A nearest-neighbor Cu<sub>i</sub>–Mg<sub>Hf</sub> pair in monoclinic HfO<sub>2</sub> (charge -1, atom: Cu with 5 O at 2.04 to 2.16 Å, 1 Mg at 2.41 Å and 1 Hf at 2.70 Å, part of the defect) was studied in PBEsol ΔSCF on r2SCAN geometries (remark: such values missed their lab check, which had only other elements), where its Cu 2p XPS chemical shift vs. Cu on the Hf site (q = -3) equals 1.80 eV.